Calculated properties

crystal, space group, case, functional, remark, result
diamond-cubic Ge, No. 227, B interstitial defect (B_{i}), DFT-r2SCAN, -, "nearest-neighbour B–Ge distance, charge state 0 2.06 angstrom; nearest-neighbour B–Ge distance, charge state -1 2.00 angstrom"
α-GeTe, R3m, interstitial B, r²SCAN+rVV10, this charge state isn't settled, "nearest-neighbour B–Ge distance, charge state +3 2.07 angstrom; nearest-neighbour B–Te distance, charge state 0 2.12 angstrom; nearest-neighbour B–Ge distance, charge state -2 2.11 angstrom; nearest-neighbour B–Ge distance, charge state -3 2.08 angstrom"